diamond cubic Si (Fd-3m), As on Si's site next to interstitial N, charge +1, spin 1/2, about C1 symmetry, nucleus: Si with 1 N at 1.74 Å, 2 Si at 2.33 to 2.46 Å and 1 As at 2.40 Å, 2.98 Å from the atom with the most spin
functional: PBEsol on HSE06 geometries
remark: this charge is never the stable one; the isotropic part lacks core polarization
isotropic HFCC of ²⁹Si: -82.7 MHz
silicon-29 dipolar hyperfine coupling constant (A∥ − A_iso)/2: -0.88 MHz